Q: What does DFT-PBEsol give for In4GaP3Sb2 in Imm2?
A: The bulk modulus B0 is 57 GPa.

Task: estimate the DFT-PBEsol result for CdBeGe₂As₄ in I-4, no. 82 (remark: doubtful).
Answer: effective mass of electrons 0.20 m_e

Q: What does DFT-r2SCAN give for WTi in I4/mmm, no. 139?
A: The calculated energy band gap is 0.00 eV.

Task: estimate the SevenNet-0 (machine-learned potential) result for CoRuZrSi₂ in I-4m2, no. 119.
Answer: volume 14.7 Å³/atom